{"compound": "lanthanum cobalt antimonide La₂CoSb₄", "space_group": "P4̄m2", "method": "r²SCAN", "magnetic moment per atom [μB/atom]": 0.00}
{"compound": "Co2RuSb4", "space_group": "I4/mmm", "method": "r2SCAN+rVV10", "remark": "the magnetic order is undecided", "magnetic moment per atom [μB/atom]": 0.07}
{"compound": "Ta-Mo-Fe compound Ta₃MoFe₈", "space_group": "R3m", "method": "r²SCAN", "magnetic moment per atom [μB/atom]": 1.52}
{"compound": "yttrium magnesium molybdenum oxide Y₂MgMoO₆", "space_group": "Pmmn", "method": "r2SCAN+U", "magnetic moment per atom [μB/atom]": 0.00}
{"compound": "chromous sulfide", "space_group": "P4₂/mmc", "method": "r²SCAN", "magnetic moment per atom [μB/atom]": 0.00}
{"compound": "bismuth scandium iridium oxide BiScIrO₆", "space_group": "P6̄c2", "method": "r2SCAN+rVV10", "remark": "the magnetic order is undecided", "magnetic moment per atom [μB/atom]": 0.00}
{"compound": "magnesium tantalum nitride Mg₃Ta₂N₄", "space_group": "Cm", "method": "r²SCAN", "magnetic moment per atom [μB/atom]": 0.00}
{"compound": "nickel aluminum silicide Ni₄AlSi₃", "space_group": "Pm", "method": "r²SCAN", "magnetic moment per atom [μB/atom]": 0.00}
{"compound": "GeSi₂Se₆", "space_group": "I4̄2d", "method": "r2SCAN+rVV10", "magnetic moment per atom [μB/atom]": 0.00}
{"compound": "bismuth iron oxide Bi₂FeO₅", "space_group": "P1", "method": "r²SCAN", "magnetic moment per atom [μB/atom]": 0.00}
{"compound": "Hf₂SiN₄", "space_group": "Pca2₁", "method": "r²SCAN", "magnetic moment per atom [μB/atom]": 0.00}
{"compound": "neodymium iron carbide NdFeC₂", "space_group": "Cc", "method": "r²SCAN", "remark": "4f moments left out", "magnetic moment per atom [μB/atom]": 0.00}